* BaLa$_{2}$Te$_{4}$ in Pnma: r²SCAN+rVV10 heat of formation -1.94 eV per atom
* LaTmO3 in Pnma, interstitial La: HSE06 (remark: further charges may be stable; 4f levels left out) trap level E$_{t}$ − E$_{v}$ (1-/3-) 5.74 eV, trap depth E$_{c}$ − E$_{t}$ (1-/3-) 0.71 eV